DFT results

rev-vdW-DF2 predicts that an adsorbed layer of C2H5 on Al-terminated Al3Ti(110) (1.4 nm² cell) (remark: the surface itself rearranges; at best metastable in rev-vdW-DF2; may be far too high, as forms that rebuild the surface were set aside) has an electron work function at a surface coverage of 7.1 nm⁻² of 4.22 eV and an electron work function at a surface coverage of 10.0 nm⁻² of 3.95 eV. rev-vdW-DF2 gives an adsorbed layer of CN on Si-terminated Mo5Si3(110) (1.01 nm² cell) an electron work function at a surface coverage of 6.0 nm⁻² of 7.61 eV, an average Bader charge per adsorbate at a coverage of 6.0 nm⁻² of -0.75 e, an electron work function at a surface coverage of 7.0 nm⁻² of 7.93 eV and an average Bader charge per adsorbate at a coverage of 7.0 nm⁻² of -0.74 e.